First-principles data

* La6InSn (P4/mmm): DFT-r2SCAN bare Drude plasma energy 3.46 eV, lowest bulk plasmon energy 9.69 eV, −ε1/ε2 at 633 nm 0.46, solar-weighted absorptance of an optically thick sample 36 %, T_lum (film thickness 10 nm) 24 %, bandwidth of hyperbolic dispersion 0.00 eV
* half-Heusler LiMgBi: DFT-HSE06 theoretical minimum vertical gap between the valence and conduction bands 1.12 eV, theoretical band gap with SOC 0.48 eV, theoretical smallest direct gap including spin–orbit coupling (SOC) 0.48 eV; vs experiment: band gap = 0.4 eV (antifluorite type)